r2SCAN run on zinc-blende GaAs [F-43m], vacancy of Ga next to interstitial H (remark: v_Ga–H_i can rearrange into a lower defect) finished: transition level above valence band (-1/-2) = 0.32 eV
HSE06 run on TbBi₂O₄Br [P4/mmm], bismuth antisite on the terbium site (remark: further charges may be stable; 4f levels left out) finished: transition level above valence band (+2/0) = 0.44 eV, transition level below conduction band (+2/0) = 1.84 eV
r2SCAN with HSE06 band edges run on BaMgO₂ [Cmcm], lithium on the magnesium site (remark: further charges may be stable) finished: transition level above valence band (0/-1) = 1.09 eV, transition level below conduction band (0/-1) = 3.59 eV
HSE06 run on baddeleyite-type HfO₂, lithium interstitial defect paired with sulfur on the oxygen site (remark: some electrons of S_O–Li_i(0) may be the host's own; a level of S_O–Li_i may be missing) finished: transition level above valence band (+1/0) = 5.23 eV, transition level below conduction band (+1/0) = 0.45 eV
HSE06 run on Si₅O(PO₄)₆ [R-3], oxygen vacancy, on the 18f position with (x, y, z) = (0.06, 0.21, 0.96) finished: transition level above valence band (+2/0) = 2.75 eV, transition level below conduction band (+2/0) = 5.10 eV, transition level above valence band (0/-1) = 7.18 eV, transition level below conduction band (0/-1) = 0.66 eV, transition level above valence band (-1/-2) = 7.59 eV, transition level below conduction band (-1/-2) = 0.25 eV
r2SCAN with HSE06 band edges run on Ba₂TiSi₂O₈ [P4bm], potassium on the barium site (remark: further charges may be stable) finished: transition level above valence band (0/-1) = 1.44 eV, transition level below conduction band (0/-1) = 4.41 eV
r2SCAN with HSE06 band edges run on AgIn₅S₈ [F-43m], sulfur antisite on the indium site, 16e (0.63, 0.63, 0.63) (remark: further charges may be stable) finished: transition level above valence band (+1/0) = 0.94 eV, transition level below conduction band (+1/0) = 0.01 eV
HSE06 run on ZnTe [F-43m], F on Te's site finished: transition level above valence band (+1/-1) = 1.44 eV, transition level below conduction band (+1/-1) = 0.88 eV
HSE06 run on wolframite-type InVO₄, indium vacancy finished: transition level above valence band (+3/+2) = 0.05 eV, transition level below conduction band (+3/+2) = 2.99 eV, transition level above valence band (+2/+1) = 1.26 eV, transition level below conduction band (+2/+1) = 1.77 eV, transition level above valence band (+1/-3) = 1.60 eV, transition level below conduction band (+1/-3) = 1.43 eV
r2SCAN with HSE06 band edges run on Hf3GeO8 [P-43m], N on O's site, site 4e at 0.2 0.2 0.2 (remark: further charges may be stable) finished: transition level above valence band (+3/+2) = 0.87 eV, transition level below conduction band (+3/+2) = 5.24 eV, transition level above valence band (+2/+1) = 1.50 eV, transition level below conduction band (+2/+1) = 4.61 eV, transition level above valence band (+1/-1) = 1.68 eV, transition level below conduction band (+1/-1) = 4.42 eV
r2SCAN with HSE06 band edges run on BaTi₅O₁₁ [P2₁/c], nitrogen on the oxygen site, 4e (0.48, 0.24, 0.24) (remark: further charges may be stable) finished: transition level above valence band (+3/+2) = 1.89 eV, transition level below conduction band (+3/+2) = 2.40 eV, transition level above valence band (+2/+1) = 1.95 eV, transition level below conduction band (+2/+1) = 2.34 eV, transition level above valence band (+1/-1) = 2.06 eV, transition level below conduction band (+1/-1) = 2.22 eV
r2SCAN with HSE06 band edges run on Nb₂NiRuSn₂ [I-42d], boron on the tin site (remark: further charges may be stable) finished: transition level above valence band (+1/-1) = 0.24 eV, transition level below conduction band (+1/-1) = 0.32 eV
r2SCAN run on cuprite Cu₂O, hydrogen interstitial defect paired with a hydrogen interstitial defect (remark: the host may rearrange around H_i–H_i(-2)) finished: transition level above valence band (0/-2) = 0.91 eV
DD-RSH-CAM run on Sb₂(SO₄)₃ [P2₁/c], tin on the antimony site, 4e (0.12, 0.2, 0.44) finished: transition level above valence band (+1/-1) = 2.92 eV, transition level below conduction band (+1/-1) = 4.30 eV
r2SCAN with HSE06 band edges run on BaLa₂PtO₅ [P4/mbm], oxygen vacancy, on the 2b lattice site at 0, 0, 0.5 (remark: further charges may be stable) finished: transition level above valence band (+2/0) = 1.57 eV, transition level below conduction band (+2/0) = 2.10 eV
HSE06 run on ZnAs₂ [P2₁/c], arsenic vacancy, 4e (0.39, 0.58, 0.72) (remark: further charges may be stable) finished: transition level above valence band (+1/0) = 0.42 eV, transition level below conduction band (+1/0) = 0.49 eV
PBE0 run on InGaZnO₄ [P2/m], nitrogen on the oxygen site, ordered alloy phase finished: transition level above valence band (0/-1) = 2.51 eV
r2SCAN+rVV10 with HSE06 band edges run on Cd₂AsCl₂ [P2₁/c], selenium on the chlorine site, 4e (0.42, 0.2, 0.92) finished: transition level above valence band (0/-1) = 0.03 eV, transition level below conduction band (0/-1) = 1.88 eV
r2SCAN+rVV10 with HSE06 band edges run on hexagonal BN, nitrogen antisite on the boron site (remark: further charges may be stable) finished: transition level above valence band (+2/+1) = 0.23 eV, transition level below conduction band (+2/+1) = 5.29 eV, transition level above valence band (+1/0) = 1.89 eV, transition level below conduction band (+1/0) = 3.63 eV
DD-RSH-CAM run on ZnGa₂S₄ [P-42m], sulfur vacancy finished: transition level above valence band (+2/0) = 1.65 eV, transition level below conduction band (+2/0) = 2.10 eV, transition level above valence band (0/-1) = 3.16 eV, transition level below conduction band (0/-1) = 0.60 eV, transition level above valence band (-1/-2) = 3.27 eV, transition level below conduction band (-1/-2) = 0.48 eV
HSE06 run on Ba₂AgSi₃ [Fddd], arsenic on the silicon site, on the 16f position with (x, y, z) = (0.12, 0.47, 0.12) finished: transition level above valence band (+1/0) = 0.16 eV, transition level below conduction band (+1/0) = 0.01 eV
HSE06 run on CuMgVO₄ [Cmcm], fluorine on the oxygen site, Wyckoff position 8g (0.25, 0.02, 0.25) (remark: further charges may be stable) finished: transition level above valence band (+1/0) = 0.88 eV, transition level below conduction band (+1/0) = 1.76 eV
HSE06 run on scheelite-type SrWO₄, hydrogen interstitial defect finished: transition level above valence band (+1/0) = 4.23 eV, transition level below conduction band (+1/0) = 1.82 eV, transition level above valence band (0/-1) = 4.38 eV, transition level below conduction band (0/-1) = 1.67 eV
DD-RSH-CAM run on Ba₂MgB₆O₁₂ [R-3], lanthanum on the barium site finished: transition level above valence band (+1/-1) = 7.29 eV, transition level below conduction band (+1/-1) = 2.18 eV, transition level above valence band (-1/-3) = 8.03 eV, transition level below conduction band (-1/-3) = 1.44 eV